DFT results

Crystal	Space group	Theory	Remark	ΔHf [eV per atom]
lanthanum gadolinium iridium selenide LaGd5IrSe2	Amm2, #38	r²SCAN	-	-1.00
Ag2HgSiS4	Pmn2_1, #31	GGA-PBEsol	-	-0.37
U2CoPtPb	Pmc21	PET-OMat-S (machine-learned potential)	-	-0.25
Ti-Au-Tl compound Ti4AuTl3	P4/mmm, #123	r²SCAN+SOC	-	-0.09
MnFe3	Pmma	HSE	doubtful: it includes the strain energy of another functional's geometry	0.44
Ba-Na-Mg compound Ba3NaMg4	P4/mmm, #123	WC	doubtful: it includes the strain energy of another functional's geometry	0.00
Ru-Cu compound RuCu	Pm-3m, #221	optB86b-vdW	-	0.46
La-Au-Ga compound LaAuGa6	P4/mmm, #123	PET-OMAD-S (machine-learned potential)	-	-0.38
magnesium vanadium selenide Mg3V2Se8	R-3m, #166	HSE	-	-0.68
As4N6O	Pnnm, #58	HSE	-	0.50
Co-Au-Sn compound Co3AuSn6	R-3m, #166	r²SCAN+rVV10	-	-0.01
hafnium indium gallium nitride Hf6InGaN	F-43m, #216	LAK	doubtful: it includes the strain energy of another functional's geometry	-0.48